DFT results

[r²SCAN+rVV10] AgBiP₂S₆ (P-1): DOS effective mass m_d* of the conduction band = 0.44 m₀, effective density of states in the conduction band at room temperature = 7.3e+18 cm^-3, splitting between the lowest and second-lowest conduction bands = 0.91 eV, hole mass = 2.0 m₀, density-of-states mass m_d* for holes = 3.6 m₀, 300 K effective density of valence-band states N_V = 1.7e+20 cm^-3
[r²SCAN+rVV10] Ta2CSb2 (R-3m): unscreened Drude ħω_p = 5.26 eV, minimum unscreened ħω_p over polarizations = 1.11 eV, first (lowest) plasmon energy = 18.85 eV, solar absorptance α_s (opaque) = 42 %, visible transmittance T_vis at a film thickness of 10 nm = 22 %, width of the hyperbolic frequency range = 0.33 eV
[r2SCAN meta-GGA] PdAsS (Pca2₁): N(E_F) = 0.53 per eV per atom
[r²SCAN+rVV10] Tl3SmY2Se6 (C2/m): average net Bader charge per Tl atom = 0.58 e, average net Bader charge per Sm atom = 1.86 e, average net Bader charge per Y atom = 1.95 e, average net Bader charge per Se atom = -1.25 e